Calculated properties

a-SiO₂ (4.1 OH/nm²), reaction O-H* + Ru(PhEt)(Et-chd) → O-Ru(Et-chd)(PhEt·H)* (Ru(PhEt)(Et-chd) = (1-ethyl-1,4-cyclohexadiene)(ethylbenzene)ruthenium), 1.45 nm² slab cell, gas phase at 10 Pa; transition-state theory on HSE06-D3(BJ)//r2SCAN+rVV10 (remark: r2SCAN+rVV10 missed its lab check on sticking probabilities; a lower path may exist; an approximate top, which may be no true saddle; one patch of a glass that a learned potential made; the adsorbed and transition states count from slightly different forms of the surface; the slab has a lower form; with estimated vibrations); lg(k/s⁻¹) for the reaction starting from the adsorbed state, 250 °C: -0.5
Cu₂O(100) model of the Cu native oxide, with 5.6 bridging OH sites per nm², reaction BuSH → SBu* + H* (by S-H scission; BuSH = butanethiol), 1.43 nm² slab cell, gas phase at 10 Pa; transition-state theory on rev-vdW-DF2//r2SCAN+rVV10 (remark: this method missed its lab check on sticking probabilities; with estimated vibrations); lg(k/s⁻¹) for the reaction starting from the adsorbed state, 250 °C: 7.0
Si(100) (2×1) reconstructed surface with every dimer atom capped by one H, reaction Si-H* + HfCp2Me2 → Si-Me* + HfH(C5H5)2Me (HfCp2Me2 = bis(cyclopentadienyl)dimethylhafnium), 1.18 nm² slab cell, gas phase at 10 Pa; transition-state theory on HSE06-D3(BJ)//r2SCAN+rVV10 (remark: r2SCAN+rVV10 missed its lab check on sticking probabilities; with estimated vibrations); lg(k/s⁻¹) for the reaction starting from the adsorbed state, 250 °C: 0.7
bare W(110), reaction [C5H4N]* + Ru(EtCp)2 → EtCp* + [C5H4N]Ru(EtCp)* (Ru(EtCp)2 = bis(ethylcyclopentadienyl)ruthenium) at a full inhibitor layer of pyridine (bound by pyridine → C5H4N* + ½ H2; 4.7 per nm²), less one molecule per cell,, 1.48 nm² cell, gas at 10 Pa; transition-state theory on rev-vdW-DF2//r2SCAN+rVV10 (remark: not checked against measurements; from a constrained structure, not a true saddle; with estimated vibrations); lg(k/s⁻¹) for the reaction starting from the adsorbed state, 250 °C: -20.1
bare Ru(0001), reaction Ti(NMe2)4 → Ti(NMe2)3* + NMe2* (Ti(NMe2)4 = tetrakis(dimethylamido)titanium) at a full inhibitor layer of acetic acid (bound by AcOH → C2H3O2* + ½ H2; 7.6 per nm²), 1.57 nm² cell, gas at 10 Pa; transition-state theory on optB88-vdW//r2SCAN+rVV10 (remark: not checked against measurements; from a constrained structure, not a true saddle; its electronic state is in doubt; the inhibitors move aside, over an unknown barrier; with estimated vibrations); lg(k/s⁻¹) for the reaction starting from the adsorbed state, 250 °C: -53.6
amorphous HfO2 with 6.7 OH per nm², reaction MoO2Cl2 → MoO2Cl* + Cl* at a full inhibitor layer of aniline (bound by aniline + OH* → C6H6N* + H2O; 4.2 per nm²), 1.19 nm² cell, gas at 10 Pa; transition-state theory on optB88-vdW//r2SCAN+rVV10 (remark: not checked against measurements; an unconfirmed saddle; one patch of a glass that a learned potential made; with estimated vibrations); lg(k/s⁻¹) for the reaction starting from the adsorbed state, 400 °C: 1.5
amorphous Si3N4 with 4.3 NH2 and 4.3 NH per nm², reaction N-[C6H12BO2]* + MoCl5 → N-MoCl4* + [C6H12BO2]Cl at a full inhibitor layer of pinacolborane (bound by HBpin + H* → BC6H12O2* + H2; 1.7 per nm²), 1.16 nm² cell, gas at 10 Pa; transition-state theory on rev-vdW-DF2//r2SCAN+rVV10 (remark: not checked against measurements; its edge-sharing tetrahedra may be unusually reactive; one patch of a glass that a learned potential made; the slab has a lower form; with estimated vibrations); lg(k/s⁻¹) for the reaction starting from the adsorbed state, 400 °C: -4.1
bare copper(111), reaction OctSH → SH* + C8H17* (OctSH = 1-octanethiol), 1.48 nm² slab cell, gas phase at 10 Pa; transition-state theory on rev-vdW-DF2//r2SCAN+rVV10 (remark: this method missed its lab check on sticking probabilities; with estimated vibrations); lg(k/s⁻¹) for the reaction starting from the adsorbed state, 250 °C: 3.4
bare Pt(111), reaction Mo(MeCp)(CO)2(NO) → C8H6MoNO3* + H* (by C-H scission; Mo(MeCp)(CO)2(NO) = dicarbonyl(methylcyclopentadienyl)(nitrosyl)molybdenum), 1.07 nm² cell, gas at 10 Pa; transition-state theory on rev-vdW-DF2//r2SCAN+rVV10 (remark: this method missed its lab check on sticking probabilities; its electronic state is in doubt; with estimated vibrations); lg(k/s⁻¹) for the reaction starting from the adsorbed state, 250 °C: 5.1
a-Al₂O₃ (7.2 OH/nm²), reaction [C5H7O2]* + MoCp2H2 → H* + [C5H7O2]MoH(C5H5)2 (MoCp2H2 = bis(cyclopentadienyl)dihydridomolybdenum) at a full inhibitor layer of acetylacetone (enol) (bound by Hacac + OH* → C5H7O2* + H2O; 3.6 per nm²), 1.11 nm² slab cell, gas phase at 10 Pa; transition-state theory on HSE06-D3(BJ)//r2SCAN+rVV10 (remark: not checked against measurements; from a constrained structure, not a true saddle; one patch of a glass that a learned potential made; the slab has a lower form; with estimated vibrations); lg(k/s⁻¹) for the reaction starting from the adsorbed state, 250 °C: -73.8
a-TiO₂ (4.1 OH/nm²), reaction O-[C5H13O2Si]* + MoCl5 → O-MoCl4* + [C5H13O2Si]Cl* at a full inhibitor layer of trimethoxy(propyl)silane (bound by Si(nPr)(OMe)3 + H* → SiC5H13O2* + CH4O; 2.0 per nm²), less one molecule per cell,, 1.46 nm² slab cell, gas phase at 10 Pa; transition-state theory on optB88-vdW//r2SCAN+rVV10 (remark: not checked against measurements; from a constrained structure, not a true saddle; one patch of a glass that a learned potential made; the true top may be higher; with estimated vibrations); lg(k/s⁻¹) for the reaction starting from the adsorbed state, 400 °C: 2.9
OH-terminated disordered RuO₂ layer on Ru(0001) at 3.8 OH/nm², modelling native ruthenium oxide, reaction AcOH → OAc* + H* (by O-H scission; AcOH = acetic acid), 1.57 nm² slab cell, gas phase at 10 Pa; transition-state theory on rev-vdW-DF2//r2SCAN+rVV10 (remark: this method missed its lab check on sticking probabilities; a lower path may exist; its electronic state is in doubt; one patch of a glass that a learned potential made; the saddle may be that of another motion; with estimated vibrations); lg(k/s⁻¹) for the reaction starting from the adsorbed state, 250 °C: 8.0
pristine TiN(100), reaction [C5H9O2]* + MoO2Cl2 → Cl* + [C5H9O2]MoO2Cl* at a full inhibitor layer of pivalic acid (bound by tBuCOOH → C5H9O2* + ½ H2; 3.9 per nm²), less one molecule per cell,, 1.78 nm² slab cell, gas phase at 10 Pa; transition-state theory on optB88-vdW//r2SCAN+rVV10 (remark: not checked against measurements; a higher saddle may lie on the way; an unconfirmed saddle; other bonds change too; the adsorbed precursor is ionized, so this holds only at about one per cell; with estimated vibrations); lg(k/s⁻¹) for the reaction starting from the adsorbed state, 400 °C: -5.7
a-Si₂N₂O with mixed termination (1.7 NH₂ + 3.4 OH + 3.4 NH per nm²), reaction O-[C3H9Si]* + HfCl4 → O-HfCl3* + [C3H9Si]Cl at a full inhibitor layer of (dimethylamino)trimethylsilane (bound by SiMe3(NMe2) + H* → SiC3H9* + C2H7N; 2.5 per nm²), less one molecule per cell,, 1.18 nm² slab cell, gas phase at 10 Pa; transition-state theory on ωB97M-V//r2SCAN+rVV10 (remark: not checked against measurements; its edge-sharing tetrahedra may be unusually reactive; one patch of a glass that a learned potential made; the slab has a lower form; with estimated vibrations); lg(k/s⁻¹) for the reaction starting from the adsorbed state, 250 °C: -2.4
bare molybdenum(110), reaction Hhfac → hfac* + H* (by O-H scission; Hhfac = hexafluoroacetylacetone (enol)), 1.12 nm² slab cell, gas phase at 10 Pa; transition-state theory on optB88-vdW//r2SCAN+rVV10 (remark: r2SCAN+rVV10 missed its lab check on sticking probabilities; a lower path may exist; with estimated vibrations); lg(k/s⁻¹) for the reaction starting from the adsorbed state, 250 °C: 6.3
model native oxide of Mo: a-MoO₃, 4.1 OH nm⁻², reaction HfCp(NMe2)3 → Hf(C5H5)(NMe2)2* + NMe2* (HfCp(NMe2)3 = (cyclopentadienyl)tris(dimethylamido)hafnium), 1.46 nm² slab cell, gas phase at 10 Pa; transition-state theory on HSE06-D3(BJ)//r2SCAN+rVV10 (remark: r2SCAN+rVV10 missed its lab check on sticking probabilities; a lower path may exist; an electron probably moves on adsorption; its electronic state is in doubt; one patch of a glass that a learned potential made; the path was followed in a higher electronic state; with estimated vibrations); lg(k/s⁻¹) for the reaction starting from the adsorbed state, 250 °C: 2.6
a-InGaZnO₄ (6.9 OH/nm²), reaction O-[C3H9Si]* + Ru(EtCp)2 → O-Ru(EtCp)* + [C3H9Si]EtCp (Ru(EtCp)2 = bis(ethylcyclopentadienyl)ruthenium) at a full inhibitor layer of (dimethylamino)trimethylsilane (bound by SiMe3(NMe2) + H* → SiC3H9* + C2H7N; 3.4 per nm²), less one molecule per cell,, 1.16 nm² slab cell, gas phase at 10 Pa; transition-state theory on HSE06-D3(BJ)//r2SCAN+rVV10 (remark: not checked against measurements; from a constrained structure, not a true saddle; one patch of a glass that a learned potential made; the slab has a lower form; with estimated vibrations); lg(k/s⁻¹) for the reaction starting from the adsorbed state, 250 °C: -47.8
Ge(100) (2×1) reconstructed surface with every dimer atom capped by one H, reaction Ge-H* + Ge2H6 → Ge-GeH3* + GeH4, 1.28 nm² slab cell, gas phase at 10 Pa; transition-state theory on HSE06-D3(BJ)//r2SCAN+rVV10 (remark: r2SCAN+rVV10 missed its lab check on sticking probabilities; a lower path may exist; with estimated vibrations); lg(k/s⁻¹) for the reaction starting from the adsorbed state, 250 °C: -8.8